Calculated properties

Task: estimate the r2SCAN shifted to the HSE06 gap result for Ba1 Na2 Np2 O7 [I4/mmm].
Answer: refractive index at 589 nm (across c) 2.09 and refractive index at 589 nm (along c) 2.05

Q: What does r2SCAN+rVV10 shifted to the HSE06 gap give for C17H16O2 [P2_1]?
A: The refractive index at 589 nm (along b) is 1.76, the refractive index at 589 nm (at 11° from c) is 1.81 and the refractive index at 589 nm (at 18° from a) is 1.90.

Q: What does r2SCAN+U shifted to the HSE06 gap give for Li2 O9 S2 V1 [I4cm]?
A: The refractive index at 589 nm (across c) is 1.62 and the refractive index at 589 nm (along c) is 1.73.

Q: What does r2SCAN shifted to the HSE06 gap + spin-orbit coupling give for Br1 Cl4 Li1 Pb2 [C2/m]?
A: The refractive index at 589 nm (at 24° from c) is 2.18, the refractive index at 589 nm (along b) is 2.41 and the refractive index at 589 nm (at 47° from a) is 2.43.

Q: What does r2SCAN shifted to the HSE06 gap give for Mg1 O6 Rh2 Ru1 [R3]?
A: The refractive index at 589 nm (across c) is 2.93 and the refractive index at 589 nm (along c) is 3.29.

Q: What does r2SCAN shifted to the HSE06 gap give for marcasite-type RuAs2 [Pnnm]?
A: The refractive index at 589 nm (along a) is 5.02, the refractive index at 589 nm (along b) is 5.36 and the refractive index at 589 nm (along c) is 4.66.

Q: What does r2SCAN+U shifted to the HSE06 gap give for Cr1 Mg14 O16 Zn1 [Pmmm]?
A: The refractive index at 589 nm (along a) is 1.85, the refractive index at 589 nm (along b) is 1.73 and the refractive index at 589 nm (along c) is 1.76.

Q: What does r2SCAN+U shifted to the HSE06 gap give for Fe1 Li4 Mn3 O8 [R-3m]?
A: The refractive index at 589 nm (across c) is 3.65 and the refractive index at 589 nm (along c) is 3.37.

Task: estimate the r2SCAN+rVV10 shifted to the HSE06 gap result for C7H16N6O3 [P-1].
Answer: refractive index at 589 nm (at 28° from a) 1.51, refractive index at 589 nm (at 56° from c) 1.80 and refractive index at 589 nm (at 28° from b) 1.96

Task: estimate the r2SCAN+U shifted to the HSE06 gap result for FeSO4·2H2O [Pccn].
Answer: refractive index at 589 nm (along a) 1.62, refractive index at 589 nm (along b) 1.63 and refractive index at 589 nm (along c) 1.65

Task: estimate the r2SCAN+U shifted to the HSE06 gap result for Fe3 O4 [Cmcm].
Answer: refractive index at 589 nm (along a) 2.65, refractive index at 589 nm (along b) 1.92 and refractive index at 589 nm (along c) 2.50
In the lab, Fe3 O4 (inverse spinel, Fd-3m) shows a refractive index of 2.42. In the lab, Fe3 O4 (magnetite, Fd-3m) shows a refractive index of 2.4 (visible light, approximate average value).

Task: estimate the r2SCAN shifted to the HSE06 gap result for Cs2SiO2(OH)2 [P-1].
Answer: refractive index at 589 nm (at 45° from a) 1.60, refractive index at 589 nm (at 38° from b) 1.61 and refractive index at 589 nm (at 34° from c) 1.64

Q: What does r2SCAN+rVV10 shifted to the HSE06 gap give for TlAg2RuCl8 [P2/m]?
A: The refractive index at 589 nm (at 32° from a) is 2.38, the refractive index at 589 nm (at 34° from c) is 2.96 and the refractive index at 589 nm (along b) is 3.75.

Q: What does r2SCAN shifted to the HSE06 gap give for F1 Ga1 O1 [P4_12_12]?
A: The refractive index at 589 nm (across c) is 1.66 and the refractive index at 589 nm (along c) is 1.71.

Task: estimate the r2SCAN shifted to the HSE06 gap result for Ca1 La1 Np1 O6 [P-31c].
Answer: refractive index at 589 nm (across c) 2.16 and refractive index at 589 nm (along c) 2.07

Task: estimate the r2SCAN+U shifted to the HSE06 gap result for Ac1 Mo1 O8 P2 [P-3].
Answer: refractive index at 589 nm (across c) 1.83 and refractive index at 589 nm (along c) 1.86

Task: estimate the r2SCAN+rVV10 shifted to the HSE06 gap result for ZnGaAlTe4 [I-4].
Answer: refractive index at 589 nm (across c) 3.18 and refractive index at 589 nm (along c) 3.16

Task: estimate the r2SCAN+U+rVV10 shifted to the HSE06 gap result for Pb2MnO2Cl2 [C2/m].
Answer: refractive index at 589 nm (nearly perpendicular to the ab plane) 2.19, refractive index at 589 nm (at 3° from a) 2.23 and refractive index at 589 nm (along b) 2.25

Q: What does r2SCAN+U shifted to the HSE06 gap give for Mn11Fe(PO4)12 [Pm]?
A: The refractive index at 589 nm (at 4° from a) is 1.85, the refractive index at 589 nm (along b) is 1.98 and the refractive index at 589 nm (nearly perpendicular to the ab plane) is 1.99.

Task: estimate the r2SCAN+U shifted to the HSE06 gap result for Co3 La4 Mn1 O12 [P-1].
Answer: refractive index at 589 nm (at 30° from b) 2.09, refractive index at 589 nm (at 33° from c) 2.25 and refractive index at 589 nm (at 35° from a) 2.27

Q: What does r2SCAN+rVV10 shifted to the HSE06 gap give for KNaPdTe2 [Cmc21]?
A: The refractive index at 589 nm (along a) is 5.28, the refractive index at 589 nm (along b) is 2.99 and the refractive index at 589 nm (along c) is 3.36.

Q: What does r2SCAN shifted to the HSE06 gap give for Ag2 Lu1 O4 Sc1 [P-3m1]?
A: The refractive index at 589 nm (across c) is 2.25 and the refractive index at 589 nm (along c) is 2.15.

Task: estimate the r2SCAN+rVV10 shifted to the HSE06 gap result for Al2 Ca3 Sb4 [Pnnm].
Answer: refractive index at 589 nm (along a) 3.83, refractive index at 589 nm (along b) 4.11 and refractive index at 589 nm (along c) 4.05

Q: What does r2SCAN+U shifted to the HSE06 gap give for trirutile-type Li2MoF6 [P4_2/mnm]?
A: The refractive index at 589 nm (across c) is 1.59 and the refractive index at 589 nm (along c) is 1.63.

Q: What does r2SCAN+U+rVV10 shifted to the HSE06 gap give for AcFe2Cl8 [P-1]?
A: The refractive index at 589 nm (at 55° from b) is 1.89, the refractive index at 589 nm (at 8° from c) is 1.95 and the refractive index at 589 nm (at 36° from b) is 1.98.

Q: What does r2SCAN shifted to the HSE06 gap give for Ba1 F8 Pb1 Sr2 [I4/mmm]?
A: The refractive index at 589 nm (across c) is 1.58 and the refractive index at 589 nm (along c) is 1.59.

Task: estimate the r2SCAN shifted to the HSE06 gap result for Mg1 Mn1 S2 [R3m].
Answer: refractive index at 589 nm (across c) 2.18 and refractive index at 589 nm (along c) 2.12

Task: estimate the r2SCAN+rVV10 shifted to the HSE06 gap result for BaCaBiI [R-3m].
Answer: refractive index at 589 nm (across c) 2.87 and refractive index at 589 nm (along c) 2.73

Q: What does r2SCAN shifted to the HSE06 gap give for La1 Mn1 O1 Sb1 [P4/nmm]?
A: The refractive index at 589 nm (across c) is 3.62 and the refractive index at 589 nm (along c) is 3.58.

Task: estimate the r2SCAN+rVV10 shifted to the HSE06 gap result for K2TbErTe4 [P2/m].
Answer: refractive index at 589 nm (perpendicular to the ab plane) 2.58, refractive index at 589 nm (along a) 2.90 and refractive index at 589 nm (along b) 2.90

Q: What does r2SCAN+U shifted to the HSE06 gap give for triple perovskite Sr3NiTa2O9?
A: The refractive index at 589 nm (across c) is 2.07 and the refractive index at 589 nm (along c) is 2.06.

Task: estimate the r2SCAN+U+rVV10 shifted to the HSE06 gap result for Cl7 Mo2 O2 Tl1 [Pmmn].
Answer: refractive index at 589 nm (along a) 2.18, refractive index at 589 nm (along b) 2.14 and refractive index at 589 nm (along c) 2.26